Calculated properties

| crystal | system | functional | remark | average bond length d<sub>av</sub> of K [angstrom] | minimum bond length around K [angstrom] | effective CN of K atoms | maximum atomic displacement of K relative to its ideal position [angstrom] | average bond length d<sub>av</sub> of Ca [angstrom] | minimum bond length around Ca [angstrom] |
|---|---|---|---|---|---|---|---|---|---|
| perovskite CaTiO<sub>3</sub> with 2 K at Ca sites and 2 Ta at Ti sites among 8 formula units | one SQS cell, zero stress, Cc symmetry | r²SCAN+rVV10 | not checked against measurements | 2.768 | 2.554 | 10.6 | 0.06 | 2.491 | 2.330 |